Simulation summary

Compound & Space group & Case & Method & Volume [Å³/atom] \\
\hline
La2 Pb1 Ru2 & Cmmm & spin-paired calculation & DFT-r2SCAN & 26 \\
Cu1 Pd1 Rh1 Sn1 & I-4m2 & - & DFT-r2SCAN & 15 \\